Simulation summary

C8H6Te2 (#14)
functional: HSE06+D3
shortest H–X distance (X in the first shell): 1.080 Å
distance from hydrogen to the furthest atom in its first coordination sphere: 1.087 Å

C2H5Cl (#14)
functional: r2SCAN+D3(BJ)
shortest H–X distance (X in the first shell): 1.086 Å
distance from hydrogen to the furthest atom in its first coordination sphere: 1.092 Å

SrAlGeH (#156), +1% biaxial strain parallel to (10-10)
functional: r2SCAN
remark: doubtful: the cell may not be fully relaxed
shortest H–X distance (X in the first shell): 1.731 Å
distance from hydrogen to the furthest atom in its first coordination sphere: 1.731 Å

C2H6N4Se2 (#14)
functional: HSE06+D3
shortest H–X distance (X in the first shell): 1.021 Å
distance from hydrogen to the furthest atom in its first coordination sphere: 1.027 Å